DFT results

* amorphous InGaZnO4, Zn atom (bonded to 5 O; 2.62 Å from the defect) at interstitial H (charge -1; as a hydroxyl; nearest metals Zn at 2.5 Å, Zn at 2.6 Å, In at 2.6 Å, In at 2.8 Å and Ga at 2.9 Å): HSE06 on r²SCAN geometries (remark: such values missed their lab check; a learned potential made the glass; metals trap two of the electrons, and in HSE06 such forms are almost never as stable as charge +1; includes a lasting rearrangement of the glass) zinc-67 quadrupolar coupling C_Q -6.6 MHz